formula	symmetry	case	method	remark	ionisation energy [eV]
chalcopyrite BeSnAs2 (110) surface	I-42d	film thickness 7.9 Å	r2SCAN+rVV10	-	5.21
MoS2 (molybdenum disulphide)	-	2D form	GGA-PBE	-	5.94
beta-silicon nitride (0001) surface	-	film thickness 5.9 Å	WC	-	6.19
TiSiO4 (titanium orthosilicate)	Cmmm	(010)-oriented surface, film thickness 12.5 Å	LDA	-	7.95
ordered Ge0.25Si0.75 (11-20) surface	P3m1	H-terminated 9.6 Å slab	PBE0@PBE	-	5.34
InGaS3 (010) surface	Cm	film thickness 5.8 Å	GGA-PBE	-	6.23
PbGeSSe (100) surface	Pmn21	film thickness 8.0 Å	LDA	-	4.85
HfTe5 (hafnium pentatelluride)	-	2D form	RPBE	doubtful: the k-points may have missed a band edge, or a crossing of bands	4.43
MgZnO2	R3m	(11-20) surface, 8.2 Å film	GGA-PBE	-	5.51
mixed-valence perovskite CsAuBr3 (100) surface	-	film thickness 15.9 Å	GGA-PBE	-	6.24
CuAlTe2	I-42d	(110) surface, 6.4 Å film	PBE+D4	-	5.06
cubic diamond (carbon)	-	(111)-oriented surface, H-terminated 22.6 Å slab	r²SCAN	-	3.40
ordered Hf0.5Zr0.5O2 (010) surface	Cmmm	film thickness 6.9 Å	WC	-	7.32
Al2CO (aluminum monoxycarbide)	P-6m2	(11-20)-oriented surface, film thickness 6.9 Å	GGA-PBE	-	5.21
bromellite (beryllia)	-	(10-10)-oriented surface, film thickness 4.7 Å	PBE0@PBE	-	8.61
tetragonal scheelite BVO (001) surface	-	film thickness 5.8 Å	PBE+U	-	7.06